Calculated properties

| formula | system | method | remark | result |
|---|---|---|---|---|
| bare Mo(110) | reaction MoO2Cl2 → MoO2Cl* + Cl* at a full inhibitor layer of methoxytrimethylsilane (bound by SiMe3(OMe) → SiC4H11O* + ½ H2; 2.6 per nm²), 1.54 nm² cell, gas at 10 Pa | transition-state theory on rev-vdW-DF2//r2SCAN+rVV10 | not checked against measurements; an unconfirmed saddle; with estimated vibrations | Arrhenius Ea of the reaction from the adsorbed state at 400 °C 0.10 eV; common logarithm of the forward reaction rate coefficient (per second, from the adsorbed state) at 400 °C 12.5; log10 of the backward rate constant (s⁻¹) at 400 °C 10.0; base-10 logarithm of the per-site forward rate in s⁻¹ at 400 °C, assuming no reverse reaction 4.2 |
| gas-phase dissociative electron attachment e⁻ + InH3(OMe2) → InH3⁻ + Me2O | - | PBE0-D3(BJ)//ωB97X-D3(BJ) | not checked against measurements | thermochemical threshold Eth(0 K) -0.06 eV |